First-principles data

LaScO3 in R-3, rhombohedral (in the unit cell of LaLuO3) was studied in r²SCAN, where its mean nearest-neighbour distance equals 2.224 Å and its Sc-site bond length averaged over the 6 nearest neighbours equals 2.201 Å. Al2SSe2 in Cc, monoclinic (in the unit cell of Ga2SSe2) was studied in r²SCAN (remark: doubtful: two programs disagree under PBEsol), where its mean nearest-neighbour distance equals 2.282 Å. Nb2RuAg in P4/mmm, tetragonal (in the unit cell of Nb2RuNi) was studied in r²SCAN, where its mean nearest-neighbour distance equals 2.730 Å and its Ag-site bond length averaged over the 12 nearest neighbours equals 2.764 Å. MoCoSi in P-62m (on the lattice of TiCoSi) was studied in r²SCAN, where its mean nearest-neighbour distance equals 2.365 Å and its Mo-site bond length averaged over the 15 nearest neighbours equals 2.806 Å. tetragonal PbTiO3 (shear strain of +1.5% between the [001] and [100] directions) was studied in r²SCAN, where its mean nearest-neighbour distance equals 1.978 Å, its shortest Pb–X distance (X in the first shell) equals 2.468 Å and its maximum distance from Pb to its first-shell neighbors equals 2.841 Å. Within r²SCAN, RbLiGeF6 in P312, trigonal (shear strain of +3.6% between the [0001] and [1-100] directions) is found to have a mean nearest-neighbour distance of 1.933 Å, a shortest Li–X distance (X in the first shell) of 2.026 Å and a maximum distance from Li to its first-shell neighbors of 2.035 Å. Within PBEsol, Ag4ZnCuAl2 in Cmmm, orthorhombic (in the unit cell of Pd4ZnCuAl2) is found to have a mean nearest-neighbour distance of 2.625 Å and an Ag-site bond length averaged over the 12 nearest neighbours of 2.694 Å. Mg4Se3O in P-43m, cubic (in the unit cell of Mg4Te3O) was studied in HSE06, where its mean nearest-neighbour distance equals 2.401 Å and its Se-site bond length averaged over the 4 nearest neighbours equals 2.713 Å. wurtz-stannite Ag2CdSiS4 (shear strain of +3.6% between the [010] and [100] directions) was studied in HSE06, where its mean nearest-neighbour distance equals 2.286 Å, its shortest Si–X distance (X in the first shell) equals 2.127 Å and its maximum distance from Si to its first-shell neighbors equals 2.146 Å. CsKLuInCl6 in R3, rhombohedral (in the unit cell of CsKScInCl6) was studied in r²SCAN, where its mean nearest-neighbour distance equals 2.758 Å and its Lu-site bond length averaged over the 6 nearest neighbours equals 2.576 Å. Ta5V in P4/mmm, tetragonal (under uniaxial strain of +3% in the [110] direction, other dimensions fixed) was studied in r²SCAN, where its mean nearest-neighbour distance equals 2.803 Å, its shortest Ta–X distance (X in the first shell) equals 2.757 Å and its maximum distance from Ta to its first-shell neighbors equals 3.382 Å. Within r²SCAN, Al2AsSb in P-4m2, tetragonal (ε_biax = +2.4% in the (001) plane, all other strains zero) is found to have a mean nearest-neighbour distance of 2.579 Å, a shortest Sb–X distance (X in the first shell) of 2.675 Å and a maximum distance from Sb to its first-shell neighbors of 2.675 Å. Within r²SCAN, Nb2WCN2 in Amm2, orthorhombic (shear strain of +3% between the [010] and [001] directions) is found to have a mean nearest-neighbour distance of 2.194 Å, a shortest C–X distance (X in the first shell) of 2.220 Å and a maximum distance from C to its first-shell neighbors of 2.249 Å. Within HSE06, Mn3ZnS2Te2 in Pm, monoclinic (shear strain of +3.6% between the [001] and [010] directions) is found to have a mean nearest-neighbour distance of 2.480 Å, a shortest Te–X distance (X in the first shell) of 2.614 Å and a maximum distance from Te to its first-shell neighbors of 2.779 Å. Pt2S2SeTe in Pm, monoclinic (shear strain of +0.75% between the [010] and [100] directions) was studied in r2SCAN+D3(BJ), where its mean nearest-neighbour distance equals 2.480 Å, its shortest S–X distance (X in the first shell) equals 2.437 Å and its maximum distance from S to its first-shell neighbors equals 2.480 Å. Ca4HgO5 in I4/m, tetragonal (in the unit cell of Cd4HgO5) was studied in r²SCAN, where its mean nearest-neighbour distance equals 2.323 Å and its Ca-site bond length averaged over the 6 nearest neighbours equals 2.356 Å. SnBi4S7 in P-3m1, trigonal (under uniaxial strain of +2.4% in the [11-20] direction, other dimensions fixed) was studied in r2SCAN+rVV10, where its mean nearest-neighbour distance equals 2.783 Å, its shortest S–X distance (X in the first shell) equals 2.719 Å and its maximum distance from S to its first-shell neighbors equals 3.008 Å. Within r²SCAN, δ-TaNO (ε_biax = +1.5% in the (001) plane, all other strains zero) is found to have a mean nearest-neighbour distance of 1.956 Å, a shortest N–X distance (X in the first shell) of 1.938 Å and a maximum distance from N to its first-shell neighbors of 2.081 Å. Within HSE06, TiNH in F-43m, cubic (shear strain of +3% between the [001] and [110] directions) is found to have a mean nearest-neighbour distance of 1.942 Å, a shortest Ti–X distance (X in the first shell) of 1.937 Å and a maximum distance from Ti to its first-shell neighbors of 2.143 Å. Within r²SCAN, Ba2Ag2Al in Immm, orthorhombic (in the unit cell of Sr2Ag2Al) is found to have a mean nearest-neighbour distance of 2.973 Å and a Ba-site bond length averaged over the 15 nearest neighbours of 3.622 Å. In2Al2P3As in P-4m2, tetragonal (under uniaxial strain of +3% in the [110] direction, other dimensions fixed) was studied in HSE06, where its mean nearest-neighbour distance equals 2.485 Å, its shortest Al–X distance (X in the first shell) equals 2.425 Å and its maximum distance from Al to its first-shell neighbors equals 2.434 Å. SnGe3S8 in P-4 (on the lattice of SnGe3Se8) was studied in PBEsol, where its mean nearest-neighbour distance equals 2.263 Å and its S-site bond length averaged over the 2 nearest neighbours equals 2.298 Å. IrCuPt4 in I422, tetragonal (in the unit cell of IrCuAl4) was studied in r²SCAN, where its mean nearest-neighbour distance equals 2.559 Å and its Pt-site bond length averaged over the 15 nearest neighbours equals 2.950 Å. Within HSE06, NaS in R3m, rhombohedral (in the unit cell of NaSe) is found to have a mean nearest-neighbour distance of 2.546 Å and a mean distance between the S site and its first-shell neighbors of 2.142 Å. Within r²SCAN, delafossite PdCoO2 (ε_biax = +1.6% in the (10-10) plane, all other strains zero) is found to have a mean nearest-neighbour distance of 1.937 Å, a shortest O–X distance (X in the first shell) of 1.904 Å and a maximum distance from O to its first-shell neighbors of 2.035 Å. HfIr2Cu in I4/mmm, tetragonal (in the unit cell of TaIr2Cu) was studied in r²SCAN, where its mean nearest-neighbour distance equals 2.692 Å and its Hf-site bond length averaged over the 12 nearest neighbours equals 2.740 Å. Within HSE06, Cd4HgSSe4 in R3m, rhombohedral (ε_biax = +1.6% in the (0001) plane, all other strains zero) is found to have a mean nearest-neighbour distance of 2.655 Å, a shortest Cd–X distance (X in the first shell) of 2.572 Å and a maximum distance from Cd to its first-shell neighbors of 2.683 Å. Within r²SCAN, Mn2RhB2 in Cmmm, orthorhombic (shear strain of +4.5% between the [010] and [001] directions) is found to have a mean nearest-neighbour distance of 2.044 Å, a shortest Rh–X distance (X in the first shell) of 2.254 Å and a maximum distance from Rh to its first-shell neighbors of 2.254 Å. Within r²SCAN, Mo3AlGa2Sb3 in Fmm2, orthorhombic (ε_biax = -2.4% in the (100) plane, all other strains zero) is found to have a mean nearest-neighbour distance of 2.720 Å, a shortest Sb–X distance (X in the first shell) of 2.710 Å and a maximum distance from Sb to its first-shell neighbors of 2.863 Å. Within r²SCAN, Zr3O2S in P63/mmc, hexagonal (in the unit cell of Zr3C2S) is found to have a mean nearest-neighbour distance of 2.397 Å and an O-site bond length averaged over the 6 nearest neighbours of 2.357 Å. Within r²SCAN, SrNb2Cu2 in I4/mmm, tetragonal (remark: doubtful) is found to have a mean nearest-neighbour distance of 2.790 Å. Nb4C3N in P4/mmm, tetragonal (in the unit cell of Hf4C3N) was studied in r²SCAN, where its mean nearest-neighbour distance equals 2.289 Å and its Nb-site bond length averaged over the 6 nearest neighbours equals 2.307 Å.